Calculated properties

amorphous InGaZnO4 of low density (4.75 g/cm³), In atom (bonded to 5 O at 2.05 to 2.24 Å), defect-free, quenched sample 5 by LAK on r2SCAN geometries (remark: such values missed their lab check, which had only other elements; a learned potential made the glass; the sign means little, as η is near 1) => ¹¹⁵In NQCC (C_Q) 228 MHz